r²SCAN+rVV10 gives the reaction B(CH3)3(g) → B(CH3)2* + CH3* (dissociative adsorption) at neighbouring atoms of two dimers in one row (bare Si and bare Si) on H/Si(001)-(2×1), H-covered everywhere but the reaction site (2.36 nm² cell) a R(B-Si) in the transition-state geometry, new bond of 2.14 Å, a R(C-Si) in the transition-state geometry, new bond of 2.29 Å, a TS bond length of the B–C bond that is cleaved of 1.80 Å and a lower bound on the size of the imaginary frequency along the reaction coordinate at the TS of 431 cm^-1.